Computed values

We ran rev-vdW-DF2 on trigonal SnGe₆C [P3m1] (+3% uniaxial strain along [0001]) and found that its DOS within ~0.2 eV of EF is 0.070 states/eV per atom.

We ran r²SCAN on orthorhombic Ti₂NiSi₆ [Immm] and found that its DOS within ~0.2 eV of EF is 0.519 states/eV per atom.

When Ga2OTeI2 [Pmm2] is calculated with rev-vdW-DF2, the DOS within ~0.2 eV of EF is 0.149 states/eV per atom.

We ran GGA-PBE on CoNi3GeSi3 [Pm] (+2% biaxial strain in the (001) plane) (remark: doubtful: the average over energy may be far from the value at the Fermi level itself, and can even change the other way) and found that its DOS within ~0.2 eV of EF is 0.300 states/eV per atom.

When trigonal SnZrMoSe₆ [P3m1] is calculated with GGA-PBE, the DOS within ~0.2 eV of EF is 0.263 states/eV per atom.

We ran GGA-PBE on tetragonal Au₄TiS₄ [I-42m] (remark: doubtful) and found that its DOS within ~0.2 eV of EF is 0.039 states/eV per atom.

When hexagonal SnTe [P-6m2] is calculated with r²SCAN, the DOS within ~0.2 eV of EF is 0.358 states/eV per atom and the mean Fermi speed is 6.725 10⁵ m/s.

When rhombohedral NiFe [R-3m] is calculated with GGA-PBE, the DOS within ~0.2 eV of EF is 0.909 states/eV per atom, the mean Fermi speed is 3.432 10⁵ m/s, the electron spin polarization in an energy window around EF is -62.39 %, the max. atomic spin moment ms is 2.551 μB and the energy difference ΔE with respect to the P4/mmm phase is 71.36 meV/atom. Experiment gives Fe0.5Ni0.5 (alloy, Fm-3m) an ordered moment of 2.6 μB (for Fe, neutron diffraction and magnetometry).

When cubic Ni₂CuIn [F-43m] is calculated with AM05, the DOS within ~0.2 eV of EF is 0.598 states/eV per atom and the mean Fermi speed is 5.603 10⁵ m/s.

When trigonal CuSb₂GaSe₅ [P3m1] is calculated with r2SCAN+D3(BJ), the DOS within ~0.2 eV of EF is 0.191 states/eV per atom.

When rhombohedral TiW [R-3m] is calculated with GGA-PBE, the DOS within ~0.2 eV of EF is 1.497 states/eV per atom and the mean Fermi speed is 3.744 10⁵ m/s.

We ran GGA-PBEsol on hexagonal ZrCu [P-6m2] and found that its DOS within ~0.2 eV of EF is 0.937 states/eV per atom and its mean Fermi speed is 3.520 10⁵ m/s.

When GaInN2 [P4/mmm] is calculated with PW91 (remark: doubtful: the average over energy may be far from the value at the Fermi level itself, and can even change the other way), the DOS within ~0.2 eV of EF is 0.123 states/eV per atom.

When orthorhombic Mo₃Ga [Cmmm] is calculated with GGA-PBEsol, the DOS within ~0.2 eV of EF is 0.580 states/eV per atom and the mean Fermi speed is 5.480 10⁵ m/s.

We ran GGA-PBE on rhombohedral La₂NP [R-3m] (-1.5% biaxial strain in the (0001) plane) (remark: doubtful) and found that its DOS within ~0.2 eV of EF is 0.142 states/eV per atom.

We ran GGA-PBEsol on hexagonal Ti₆GaSb [P-6m2] (at 5 GPa) and found that its DOS within ~0.2 eV of EF is 0.987 states/eV per atom.